At the r2SCAN level, Ti$_{3}$ZnGa$_{8}$ [P4/mmm] shows a magnetic moment of 0.0 μ_B/atom.
According to r2SCAN, ZrV2O4 [P3121] has a ρ$_{calc}$ of 5.39 g cm⁻³, a signed distance to the hull of all other phases (positive above) of 138 meV atom⁻¹ and a cohesive energy (E$_{coh}$) of 6.53 eV per atom.